First-principles data

DFT-r2SCAN gives O at a regular As–As bond near the interface of Al2O3 on In0.5Ga0.5As(001) with an As-terminated surface (depth 1.2 Å in the In0.5Ga0.5As, upper As-terminated (001) face against Al2O3, interface 1) (remark: one site in one model; one charge is only metastable; includes a wider rearrangement of the stack; the same calculation in HSE06 missed its lab check) a +1/0 CTL relative to the In0.5Ga0.5As VBM of -0.15 eV.